Calculated properties

PBE gives Pt (Fm-3m) a DOS within ~0.2 eV of E_F of 1.878 states/eV per atom, a mean carrier speed at the Fermi energy of 4.066 10⁵ m/s, an arithmetic mean of the Voigt and Reuss shear moduli of 56.88 GPa, a polycrystalline Young's modulus (Hill) of 158.8 GPa, an elastic stiffness c11 of 313.1 GPa and an elastic stiffness c12 of 223.2 GPa. Experimentally, it has a shear modulus of 63.12 GPa (298 K, quasi-isotropic), a Young's modulus of 168 GPa (fcc), a C11 of 346.7 GPa (cubic, single crystal) and a C12 of 250.7 GPa (single crystal, 300 K).
rev-vdW-DF2 predicts that HfTiSe₄ (P-3m1, No. 164) (uniaxially strained by +3% along [11-20], zero transverse strain) has a DOS within ~0.2 eV of E_F of 0.212 states/eV per atom, a strain-induced change in total energy of 6.661 meV atom⁻¹ and a uniaxial stress σ (positive in tension) of 3.118 GPa.
PW91 predicts that BaTaO₃ (Pm-3m, No. 221) has a DOS within ~0.2 eV of E_F of 0.246 states/eV per atom.
PBEsol gives CdCoS₂ (R3m, No. 160) a DOS within ~0.2 eV of E_F of 0.566 states/eV per atom, a mean carrier speed at the Fermi energy of 3.088 10⁵ m/s, a spin polarisation near the Fermi level of -4.36 % and a maximum local spin moment of 1.449 μB.
PBEsol predicts that Fe6PtNi (P4/mmm) (+1.5% uniaxial strain along [110]) has a DOS within ~0.2 eV of E_F of 0.971 states/eV per atom, a spin polarisation near the Fermi level of -57.58 %, a maximum local spin moment of 2.709 μB, a strain-induced change in total energy of 0.542 meV atom⁻¹ and a uniaxial stress σ (positive in tension) of 0.731 GPa.
LDA gives 2H-NbS₂ (in the NbSe₂ lattice) a DOS within ~0.2 eV of E_F of 0.950 states/eV per atom.
PBE predicts that Pt₂In₃ (P-3m1, No. 164) has a DOS within ~0.2 eV of E_F of 0.250 states/eV per atom.
TPSS gives Mo a DOS within ~0.2 eV of E_F of 0.618 states/eV per atom and a mean carrier speed at the Fermi energy of 7.963 10⁵ m/s.
rev-vdW-DF2 gives WRh (Pm-3m, No. 221) a DOS within ~0.2 eV of E_F of 1.690 states/eV per atom and a mean carrier speed at the Fermi energy of 4.003 10⁵ m/s.
PBE predicts that VTaNbC₃ (I4mm, No. 107) has a DOS within ~0.2 eV of E_F of 0.409 states/eV per atom.
PBE gives MgNiZn (Imma, No. 74) (-2.25% axial strain in the [100] direction) a DOS within ~0.2 eV of E_F of 0.430 states/eV per atom.
r2SCAN predicts that FeCo2PtNi4 (P4mm) has a DOS within ~0.2 eV of E_F of 0.813 states/eV per atom, a spin polarisation near the Fermi level of -60.29 % and a maximum local spin moment of 3.051 μB.
LDA predicts that YRh₅ (P6/mmm, No. 191) has a DOS within ~0.2 eV of E_F of 1.246 states/eV per atom.
PBEsol gives CoAl₆ (I4/mmm, No. 139) a DOS within ~0.2 eV of E_F of 0.430 states/eV per atom.
LDA predicts that YReOs2Si2 (Cmmm) (at 6 GPa) has a DOS within ~0.2 eV of E_F of 0.697 states/eV per atom.
r2SCAN+rVV10 gives a sheet of VSe₂ a DOS within ~0.2 eV of E_F of 0.475 states/eV per atom, a spin polarisation near the Fermi level of 84.02 % and a maximum local spin moment of 1.338 μB.
optB88-vdW predicts that Cd₂SSe (Pmmn, No. 59) (under an applied pressure of 1.5 GPa) (remark: doubtful) has a DOS within ~0.2 eV of E_F of 0.092 states/eV per atom.
PBE gives Ge7C (P-43m) a DOS within ~0.2 eV of E_F of 0.095 states/eV per atom, an arithmetic mean of the Voigt and Reuss shear moduli of 48.15 GPa, a polycrystalline Young's modulus (Hill) of 117.8 GPa, an elastic stiffness c11 of 119.9 GPa, an elastic stiffness c12 of 46.65 GPa and an elastic stiffness c44 of 57.83 GPa.
GFN1-xTB (tight binding) predicts that Ge₃C (P6₃mc, No. 186) has a DOS within ~0.2 eV of E_F of 0.126 states/eV per atom, an arithmetic mean of the Voigt and Reuss shear moduli of 31.63 GPa, a polycrystalline Young's modulus (Hill) of 85.42 GPa, an elastic stiffness c11 of 124.9 GPa, an elastic stiffness c12 of 86.39 GPa and an elastic stiffness c13 of 58.71 GPa.
revPBE+D3(BJ) predicts that CdHgAsCl (P3m1) (at 0.5 GPa) has a DOS within ~0.2 eV of E_F of 0.159 states/eV per atom.
PBEsol predicts that dhcp Co has a DOS within ~0.2 eV of E_F of 0.909 states/eV per atom, a mean carrier speed at the Fermi energy of 3.276 10⁵ m/s, a spin polarisation near the Fermi level of -64.78 % and a maximum local spin moment of 1.593 μB. As measured, Co (phase not stated) has an ordered moment of 1.71 μB (for Co, net of 3d and 4s parts, neutron diffraction).
PBEsol gives Ca₂Cd₆SiGe (P4mm, No. 99) (-1.6% axial strain in the [001] direction) (remark: doubtful) a DOS within ~0.2 eV of E_F of 0.334 states/eV per atom and a strain-induced change in total energy of 1.116 meV atom⁻¹.
r2SCAN+rVV10 predicts that TaNbAsP (Imm2, No. 44) (uniaxially strained by +1.6% along [010], zero transverse strain) has a DOS within ~0.2 eV of E_F of 0.137 states/eV per atom.
optB88-vdW predicts that Na₆SiTe (P-6m2, No. 187) (remark: doubtful: the cell isn't fully relaxed) has a DOS within ~0.2 eV of E_F of 0.248 states/eV per atom.
PBEsol predicts that LaNi₄Au (P-6m2, No. 187) has a DOS within ~0.2 eV of E_F of 0.979 states/eV per atom, a spin polarisation near the Fermi level of -43.41 % and a maximum local spin moment of 0.283 μB.
PBE gives WMo (R-3m, No. 166) a DOS within ~0.2 eV of E_F of 0.798 states/eV per atom, a mean carrier speed at the Fermi energy of 6.595 10⁵ m/s and a relative energy vs. the Cmme polymorph of 385.3 meV atom⁻¹.
PBEsol predicts that LuAgTe₂ (I4/mcm, No. 140) has a DOS within ~0.2 eV of E_F of 0.398 states/eV per atom.
PW91 gives LuNbS₄ (I-4m2, No. 119) a DOS within ~0.2 eV of E_F of 0.137 states/eV per atom.
PBE gives PtCuAl₂ (P4mm, No. 99) a DOS within ~0.2 eV of E_F of 0.255 states/eV per atom and a mean carrier speed at the Fermi energy of 8.472 10⁵ m/s.
LDA gives corundum V₂O₃ (R-3c, No. 167) (remark: doubtful) a DOS within ~0.2 eV of E_F of 0.408 states/eV per atom and a spin polarisation near the Fermi level of 6.77 %.
r2SCAN predicts that TaNbW₂ (F-43m, No. 216) has a DOS within ~0.2 eV of E_F of 0.694 states/eV per atom and a mean carrier speed at the Fermi energy of 6.848 10⁵ m/s.
optB88-vdW predicts that TaVH (Cm, No. 8) ((001) plane strained biaxially by -3%) has a DOS within ~0.2 eV of E_F of 0.611 states/eV per atom, a mean carrier speed at the Fermi energy of 4.372 10⁵ m/s, a strain-induced change in total energy of 14.24 meV atom⁻¹ and a mean in-plane stress σ_∥ (positive = tensile) of -7.575 GPa.